r2SCAN predicts that an additional molybdenum atom in the amorphous TiSi2O6 matrix (charge state +2, averaged over cells) (remark: a learned potential made the glass) has a Bader charge of molybdenum (Mo) at the saddle point of the diffusion hop of 1.62 e, a total magnetic moment at the transition state of migration of 2 μ_B, a dNN(Mo) at the migration transition state of 1.98 angstrom and a strain energy of the amorphous host at the migration saddle point of 3.61 eV. r2SCAN gives substitutional molybdenum on the ruthenium site (MoRu) in ruthenium monosilicide (Pm-3m, cubic) a net Bader charge of molybdenum of 0.00 e, a local magnetic moment on Mo of 0 μ_B, a V_rel of 1.7 Å3, a d_min(Mo-Si) of 2.52 angstrom and a d_min(Mo-Ru) of 2.98 angstrom. r2SCAN gives substitutional chlorine on the sulfur site adjacent to substitutional titanium on the molybdenum site (ClS–TiMo) in molybdenite (molybdenum disulphide) (P63/mmc, hexagonal) (2H polytype, at the measured lattice, charge -1, atom: Mo with 5 S at 2.38 to 2.40 Å and 1 Cl at 2.47 Å, 2.5 Å from the defect) a ground-state q_Bader(Mo) of 1.22 e and a defect-induced change in the Bader charge on molybdenum of -0.02 e. r2SCAN predicts that an additional molybdenum atom in the amorphous Sc2O3 matrix (charge +6 e, most stable site in each amorphous cell, cell-averaged) (remark: a learned potential made the glass) has a QB(Mo) of 2.85 e and a total magnetisation of 0.0 μ_B. r2SCAN on r2SCAN+rVV10 geometries gives a surface Mo atom (bonded to 2 O and 10 Mo, and to Co of the adsorbate; 1.0 Å below the adsorbate-free surface's top heavy atom) beside reacted dicobalt hexacarbonyl tert-butylacetylene (rearranged) on Mo(110), with half a layer of O in threefold hollows (2×1) (coverage 0.55 per nm²) (remark: other products may be lower) a ground-state partial charge on Mo from Bader analysis of 0.63 e and a net Bader charge of the core-ionized molybdenum atom, core-hole charge included of 0.16 e. r2SCAN gives Mo_i migration in iridium oxide (P42/mnm, tetragonal) a net atomic charge of Mo from Bader analysis, lowest-energy state of 1.94 e, a magnetic moment of the molybdenum atom in the minimum-energy configuration of 0.78 μ_B, a ΔV_rel (ground state) of 12.9 Å3, a minimum Mo-O distance in the ground state of 2.02 angstrom and a minimum Mo-Ir distance in the ground state of 2.48 angstrom. r2SCAN predicts that an extra Mo atom in borophosphosilicate glass with three B and two P to 14 Si (charge 0, mean over cells) (remark: the glass is a bond-switching model) has a Mo Bader charge, initial configuration of migration of 2.09 e, a total spin magnetic moment at the initial NEB endpoint of 0.0 μ_B, a dNN(Mo) in the initial state of migration of 1.67 angstrom and an E_strain of the glass (initial state of migration) of 14.21 eV. r2SCAN gives substitutional molybdenum on the iridium site (MoIr) in iridium monosilicide (Pnma, orthorhombic) a net Bader charge of molybdenum of 0.62 e, a local magnetic moment on Mo of 0.66 μ_B, a V_rel of 2.5 Å3, a d_min(Mo-Si) of 2.50 angstrom and a d_min(Mo-Ir) of 2.75 angstrom.